DFT results

| Compound | Symmetry | Method | Remark | Result |
|---|---|---|---|---|
| hexagonal Ti₂WB₂C₂ | P6̄m2 | r²SCAN | - | net magnetic moment μ 0.00 Bohr magnetons per atom |
| ZnNiZrO5 | Cc | r2SCAN+U | - | net magnetic moment μ 0.00 Bohr magnetons per atom |
| Ta2Ge | I4/mcm | r²SCAN | - | formation energy -0.33 eV atom⁻¹ |
| monoclinic In₂RuO₅ | C2/m | r²SCAN | - | max. atomic moment 0.55 μB; saturation magnetization 0.00 T; magnetic energy difference ΔE = E_other − EFM (lowest-energy other order) -4 meV per magnetic atom |
| FeOBr | P3m1 | r2SCAN+U+rVV10 | - | magnetisation with non-collinear order allowed 0.00 T; net magnetic moment per magnetic atom with unconstrained spin directions 0.00 μB |
| orthorhombic Sr₂In₃N₂ | Immm | r²SCAN | - | D_calc 6.10 g/cc; energy above the lowest-energy combination of other phases 87 meV atom⁻¹; energy of cohesion 3.39 eV atom⁻¹; density of states at the Fermi level 0.09 per eV per atom |
| rhombohedral TiTaN₂ | R3̄m | r²SCAN | - | elastic shear modulus 165.1 GPa; elastic modulus 422 GPa |
| monoclinic Fe₅O₇ | Cm | PBEsol+DMFT at 600 K, paramagnetic | probably too wide | DMFT band gap in the paramagnetic phase 3.7 eV |